Simulation summary

We ran vdW-DF2 on TaSn2VTe7Se (#6) and found that its volume is 35.0 Å³ per atom.